First-principles data

[DFT-HSE06] zinc-blende gallium bismide: D(E) averaged from about 0.4 eV below to about 0.4 eV above E_F = 0.053 states/eV per atom
[DFT-PBEsol] Au3Al2 [#166], (10-11)-oriented surface, 10.5 Å film: D(E) averaged from about 0.2 eV below to about 0.2 eV above E_F = 0.403 states/eV per atom